Simulation summary

Calculations on ordered Rb$_{0.5}$Na$_{0.5}$LiSe [P4mm] with TASK yield an electron band mass of 0.38 m0.

Calculations on In$_2$Se$_4$Zn [P$\bar{4}$2m] with optB88-vdW+U yield an elastic Debye temperature θ$_D$ of 210.7 K.